Calculated properties

reaction AlH(N(CH3)3)* → Al(N(CH3)3)* + H* on Al-terminated Al3Ti(110); optB88-vdW//rev-vdW-DF2 (remark: the same calculation in rev-vdW-DF2 missed its lab check; the saddle has no imaginary mode on a rigid slab); activation barrier relative to the adsorbed reactant: 0.49 eV
nucleophilic cleavage by F⁻ of the Si–N bond in the Si(NH2)2F-NHSiH3 cluster model of Si3N4 in aqueous media, 6 further explicit waters, etchant at 1 mol/L, associative path; PBE0-D3(BJ)/SMD//B3LYP-D4 (remark: this method missed its lab check); relative Gibbs energy of intermediate 3 (adduct, 25 °C, separated reactants = 0): -25.6 kJ mol⁻¹; Gibbs free energy change at 25 °C from the separated reactants to transition state 4 (in which 2 H transfers occur): 26.1 kJ mol⁻¹; ΔG(INT4) vs. separated reactants (adduct, 25 °C): -5.7 kJ mol⁻¹; Gibbs energy of the fifth transition state relative to the separated reactants (Si-F forms and H transfer, 25 °C): 36.8 kJ/mol; Gibbs free energy of the fifth intermediate (adduct) relative to the separated reactants at 25 °C: -2.5 kJ mol⁻¹; Gibbs free energy change ΔG from the free reactants to the 6th intermediate (adduct) at 25 °C: 1.6 kJ mol⁻¹
MoF(H2O)5²⁺ (aq), octahedral, quartet; ωB97M-V/SMD//B3LYP-D4 with no outer waters; Wiberg bond order of the Mo–F bond: 0.59; min. Mo–O(aqua) Wiberg bond order (WBO): 0.31; greatest Mo–Ow Wiberg index among the water ligands: 0.35
W(110) (clean surface), reaction [C4H12NSi]* + Ta(NMe2)5 → NMe2* + [C4H12NSi]Ta(NMe2)4* (Ta(NMe2)5 = pentakis(dimethylamido)tantalum) at a full inhibitor layer of bis(dimethylamino)dimethylsilane (bound by SiMe2(NMe2)2 → SiC4H12N* + C2H6N*; 1.3 per nm²), 1.48 nm² cell, gas at 10 Pa; transition-state theory on rev-vdW-DF2//r2SCAN+rVV10 (remark: not checked against measurements; from a constrained structure, not a true saddle; with estimated vibrations); log10 of the forward rate constant from the adsorbed state (s⁻¹) at 250 °C: -32.7
amorphous Ga-Zn oxide (Ga:Zn = 2:1), O atom (bonded to 2 Ga and 1 Zn; 2.78 Å from the defect) at an O vacancy (charge 0; the missing O was bonded to 2 Ga and 1 Zn; nearest metals Ga at 1.5 Å, Ga at 1.7 Å, Zn at 2.2 Å, Ga at 3.2 Å and Ga at 3.3 Å); r2SCAN (remark: such values missed their lab check; a learned potential made the glass); electric quadrupole coupling constant C_Q of the O-17 nucleus: 3.90 MHz; EFG tensor asymmetry: 0.58
adsorbed Ni(CH2CHCH2) on NiAl(110) (mixed Al/Ni termination, Al precoverage 12.8 nm⁻²), 0.94 nm² cell; rev-vdW-DF2 (remark: this method missed its lab check on clean surfaces; it binds differently on the clean surface); adsorption energy difference from the bare surface (positive if weaker): -1.40 eV
diamond cubic Si [Fd-3m], B–vacancy pair (BSi–VSi), charge -1, spin 1, about C3v symmetry, nucleus: B with 3 Si at 2.04 Å, part of the defect, 4.16 Å from the atom with the most spin; r2SCAN on HSE06 geometries (remark: in a test radical the isotropic part was over 25% off the all-electron value); ¹¹B isotropic HFCC: -0.37 MHz; b(¹¹B) (A∥ = a + 2b): -0.34 MHz
the Σ7 (21-30) twin boundary in WC-type MoP; r2SCAN + Landauer transport (remark: this method missed its lab check on pure metals' clean boundaries); RA: 2.64 fΩ m²; mean probability of electron backscattering at the interface: 61.4 %; G/A (Landauer): 0.2322 ×10¹⁵ S/m²
reaction of F⁻(aq) with the low-k SiOCH model cluster SiF3-CH3 that breaks the Si–C bond, 1 further explicit water, etchant at 1 mol/L, associative path; LC-ωPBE-D3(BJ)/SMD//B3LYP-D4 (remark: this method missed its lab check; the change with temperature is unreliable; with so few waters the separated reactants lie too high, so the etchant seems too reactive); base-10 logarithm of the per-bond Eyring rate in s⁻¹ at 80 °C and an etchant concentration of 1 mol L⁻¹: -6.6
orthorhombic (Pca2_1) HfO2(001) ferroelectric capacitor with Mo(110) electrodes at zero bias, 4 cation planes thick, bcc Mo strained to fit the film, abrupt single-domain model, polarization counted from cubic fluorite, at the interface that the polarization points toward; r2SCAN+rVV10 (remark: not checked against measurements); interface distance d from the film's terminal cations to the electrode's first atomic layer: 2.57 angstrom; out-of-plane buckling of the electrode's atomic layer adjacent to the film: 0.39 angstrom; Bader charge per unit area of the electrode half nearer the interface: -0.27 e/nm²; average atoms-in-molecules (AIM) charge q(O) of the film's outermost oxygen: -1.26 e; maximum protrusion of film oxygen beyond the film's outermost cations: 0.84 angstrom
gas-phase electron-impact dissociative ionization RhBr4 + e⁻ → Br⁺ + RhBr3 + 2e⁻; PBE0-D3(BJ)//ωB97X-D3(BJ) (remark: not checked against measurements; a ground state's spin is unsure); 0 K thermochemical limit for the reaction: 13.54 eV
a 5-layer stack of BN in Ab Ca Bc Cb Ba stacking, sites lettered from the bottom, anions in capitals; rev-vdW-DF2 (remark: not checked against measurements); perpendicular separation of neighbouring atomic planes across the gap between layers 1 and 2 from the bottom: 3.272 angstrom; perpendicular separation of neighbouring atomic planes across the gap between layers 2 and 3 from the bottom: 3.258 angstrom; perpendicular separation of neighbouring atomic planes across the gap between layers 3 and 4 from the bottom: 3.271 angstrom; perpendicular separation of neighbouring atomic planes across the gap between layers 4 and 5 from the bottom: 3.269 angstrom
polar orthorhombic (Pca21) HfO2 with Zr on 50% of the cation sites, with the dopants filling adjacent cation planes in turn, normal to the polar phase's b axis, stress-free, Hf16Zr16O64 cell, uniform polarization reversal with the polar and spacer layers swapping roles; r2SCAN (remark: not checked against measurements; another path to the same state is lower); energy barrier to polarisation reversal, ΔEb: 70.7 meV per formula unit
CH3C(O)CHC(CH2)O* → CH2C(O)CHC(CH2)O* + H* on Pt(111); harmonic transition-state theory on r2SCAN+rVV10//rev-vdW-DF2 (remark: the same calculation in rev-vdW-DF2 missed its lab check on barriers); log10 kf(200 °C) in s⁻¹: 5.9; log10 kf(300 °C) in s⁻¹: 7.0; log10 kf(400 °C) in s⁻¹: 7.8; log10(k_rev/s⁻¹) at 300 °C, per site at unit coverages: 4.4
zinc blende Al0.75Sc0.25N with Zn on 8.33% of the cation sites and Si on 8.33% of the cation sites, stress-free, one quasi-random Al28Sc12Si4Zn4N48 cell; HSE06 on r2SCAN+rVV10 geometries (remark: not checked against measurements); valence band offset relative to the wurtzite phase (anion-aligned): 0.12 eV; LUMO level relative to the wurtzite phase's LUMO, aligned at the anions: -0.47 eV
CHCHCHCH* fragmentation step giving CHCHCH* + CH* on a θ-CuAl2(001) slab terminated by Al; rev-vdW-DF2; transition-state C–C bond length for the bond being broken: 2.08 angstrom; magnitude of the imaginary frequency at the transition state in the rigid-slab approximation: 405 cm-1; Q_ads^TS (Bader, net): -3.33 e; ΔZPE‡ (forward): -0.08 eV
gas-phase abstraction Ir(MeCp)(chd) + H → Ir(cyclo[C(CH2)CHCHCHCH])(chd) + H2, chd: 1,3-cyclohexadiene; r2SCAN-D4//ωB97X-D3(BJ) (remark: the same calculation in ωB97M-V missed its lab check on activation energies); ΔH‡(298 K) relative to separated reactants on the doublet surface: -2.3 kJ mol⁻¹
bond-breaking step that turns adsorbed HCO into adsorbed CH plus oxygen adatom on Ni/Si-terminated NiSi(111); optB88-vdW//rev-vdW-DF2 (remark: not checked against measurements); reaction energy for separately adsorbed reactants and products: -0.99 eV
hydrogen-occupied oxygen vacancy (one H) in a-In-Ga-Zn-O, metal atomic ratio In:Ga:Zn = 1:2:1, charge +1, with H bonded to Zn at 1.74 Å, In at 1.94 Å, and 2.57 Å from the nearest O; r2SCAN (remark: a learned potential made the glass; this method's wavenumbers just missed their lab check); highest harmonic wavenumber of H: 1369 cm-1; H Bader charge: -0.47 e
the gas-phase dissociative electron attachment e⁻ + GaH2(OiPr) → GaH2⁻ + OiPr; PBE0-D3(BJ)//ωB97X-D3(BJ) (remark: not checked against measurements); 0 K thermochemical limit for the reaction: 2.77 eV
ligand exchange reaction [Ni(NH3)(H2O)5]²⁺ + NH3 → [Ni(NH3)2(H2O)4]²⁺ + H2O in water; ωB97M-V/C-PCM//B3LYP-D4 with no outer waters (remark: the same calculation in ωB97M-V/SMD missed its lab check); log₁₀ K_bind (25 °C): 4.7
N2O/H/Si0.5Ge0.5(100)-(2×1) with 1 ML H, i.e. one H per surface dimer atom, coverage 0.82 per nm², reacted: split into N2 (unbound) and O (on Si), 1 N-O bond opened; rev-vdW-DF2//r2SCAN+rVV10 (remark: not checked against measurements; one random arrangement of the alloy; other products may be lower); reactive chemisorption energy, gas-phase reference (negative = exothermic): -3.81 eV
binding of F⁻ to [GeF4(H2O)2] in water to give [GeF5(H2O)]⁻ and H2O; PBE0-D3(BJ)/SMD//B3LYP-D4 with 12 explicit outer waters (remark: the same calculation in ωB97M-V/SMD missed its lab check; the method's mean absolute error on like measurements is 2.2 log units); log₁₀ K_bind (25 °C): 1.8
the aqueous equilibrium [Al(C2H5NO2)(OH)(H2O)4]²⁺ + C2H4NO2⁻ ⇌ [Al(C2H4NO2)2(H2O)2]⁺ + 3 H2O, ligand, in any protonation state: glycinate; DLPNO-CCSD(T)/CBS//B3LYP-D4 plus ωB97M-V/SMD solvation with no outer waters (remark: the same calculation in ωB97M-V/SMD missed its lab check; the method's mean absolute error on like measurements is 9.5 log units); log₁₀ K_bind (25 °C): 19.1
zinc-blende AlAs [F-43m], vacancy of As next to interstitial H, in its lowest form at each charge; HSE06 (remark: a charge isn't stable at this strain; not checked against measurements); ε(0/-1) − E_VBM at -2% (001) biaxial strain, lowest-energy orientation: 2.077 eV
the gas-phase dissociative ionization e⁻ + LuI → Lu⁺ + I + 2 e⁻; B2GP-PLYP-D3(BJ)//ωB97X-D3(BJ) (remark: not checked against measurements; includes a large, rough spin-orbit shift); 0 K thermochemical limit for the reaction: 9.37 eV
OH-terminated amorphous InGaZnO4 (6.9 OH nm⁻²), surface Ga atom (bonded to 3 O, and to O of the adsorbate; 1.2 Å below the adsorbate-free surface's top heavy atom) beside intact adsorbed Si(OEt)4, coverage 0.86 per nm²; r2SCAN+rVV10 (remark: one small patch, and a learned potential made the glass; the surface is metastable, as it has a lower form; partly dissociated, with a bond stretched by over 18%; a bond of the surface opens); d_min(Ga–O): 1.82 angstrom; Ga-O bond length (max): 1.88 angstrom; Ga–O bond length to the adsorbate: 1.87 angstrom
NH3/Ru(0001), 1.02 nm² cell; harmonic free energies on RPBE//rev-vdW-DF2 (remark: rough, and ignores reactions); equilibrium surface coverage at 200 °C under 10 Pa of NH3: 0.0 per nm²; equilibrium surface coverage at 300 °C under 10 Pa of NH3: 0.0 per nm²; equilibrium surface coverage at 400 °C under 10 Pa of NH3: 0.0 per nm²
H atom loss on electron ionization of gaseous CH2(SiCl3)2 leaving a rearranged SiCl3CHSiCl3⁺ cation and 2 free electrons, parent molecule: bis(trichlorosilyl)methane; B2GP-PLYP-D3(BJ)//ωB97X-D3(BJ) (remark: not checked against measurements); 0 K thermochemical limit for the reaction: 12.93 eV
protolytic ligand substitution of TiF4(g) with HN(CH3)2(g) that produces Ti(N(CH3)2)F3(g) and releases HF(g); PBE0-D3(BJ)//ωB97X-D3(BJ) (remark: the same calculation in ωB97M-V missed its lab check on transition metals' reaction enthalpies); ΔHr(T = 298 K): 65.8 kJ mol⁻¹
GaAs [F-43m], primary knock-on arsenic atom, bonded to 4 Ga, 144-atom cell at 0 K, kicked along [-0.08 -1 -0.75], 33° from pointing at a bonded neighbour, on a line that passes 0.6 Å from the As atom 4.0 Å ahead, one trajectory after a recoil of 24.8 eV; r2SCAN molecular dynamics; time of maximum potential energy: 157.7 fs; PKA displacement at the potential energy maximum: 4.63 angstrom; minimum As–As distance reached in the cell: 2.01 angstrom; minimum As–Ga distance reached in the cell: 1.75 angstrom; minimum Ga–Ga distance reached in the cell: 2.30 angstrom
amorphous In-Ga-Zn oxide (In:Ga:Zn = 1:1:2), O atom (bonded to 2 Ga and 2 Zn; 2.61 Å from the defect) at interstitial H (charge -1; as H on metal; nearest metals Zn at 1.6 Å, Zn at 1.9 Å, Zn at 2.6 Å, Ga at 2.8 Å and Zn at 3.2 Å); HSE06 on r2SCAN geometries (remark: such values missed their lab check; a learned potential made the glass; usually not the lowest form at this charge); electric quadrupole coupling constant C_Q of the O-17 nucleus: 2.94 MHz